When the CrLiCsO4(110) surface in F-43m, #216 (14.5-Å-thick slab) is calculated with r2SCAN (remark: doubtful), the E_surf is 0.35 J m⁻². We ran PBE on the Cd4PbSe5(100) surface in Imm2, #44 (6.6-Å-thick slab) and found that its E_surf is 0.24 J m⁻². When the (100) surface of ZrTiO4 in Pmn21 (5.8 Å film) is calculated with SevenNet-l3i5 (machine-learned potential), the E_surf is 0.29 J m⁻². We ran LDA on the MoTaN2(10-10) surface in P-3m1, #164 (9.9-Å-thick slab) and found that its E_surf is 2.50 J m⁻². When the (010) surface of FeSb2 in Pnnm (16.3 Å film) is calculated with MACE-MPA-0 (machine-learned potential), the E_surf is 0.88 J m⁻². We ran PET-OMAD-S (machine-learned potential) on the ZrSi2(110) surface in Fddd, #70 (11.0-Å-thick slab) and found that its E_surf is 2.02 J m⁻². When the (10-10) surface of Mg2Zn in P-62m (13.9 Å film) is calculated with PET-OMat-S (machine-learned potential), the E_surf is 0.62 J m⁻². When the chalcopyrite GaCuS2(110) surface (5.6-Å-thick slab) is calculated with r2SCAN, the E_surf is 0.54 J m⁻².